Simulation summary

V2Te2O9 (space group Fdd2, #43), (110) surface, outermost layer O, subsurface O, O, Te, VO, TeO, VO3 and 2 O, from the bulk band edges by HSE06 -> E_vac − E_VBM 9.02 eV
BaFe2(P2O7)2 (space group P-1), (100) surface, ending in O over half a plane of Ba and P, from the bulk band edges by HSE06 -> E_vac − E_VBM 8.87 eV
CaCoTe2O8 (space group Cmmm, #65), (010) surface, outermost layer 2 O, subsurface CaCoTe2O4, from the bulk band edges by HSE06 -> E_vac − E_VBM 7.39 eV
Cd4TeSe3 (space group P-43m), (110) surface, ending in Cd2TeSe over Cd2Se2, from the bulk band edges by r2SCAN+rVV10 -> E_vac − E_VBM 5.87 eV